First-principles data

tetragonal Sc4 Sr1 Zn5 (P4/mmm)
functional: r2SCAN
real part ε1 of the complex permittivity for 633 nm light: -0.09
imaginary part of the dielectric function at 633 nm: 16

BaPt3Ag2 (P6/mmm)
functional: r2SCAN
real part ε1 of the complex permittivity for 633 nm light: -0.62
imaginary part of the dielectric function at 633 nm: 25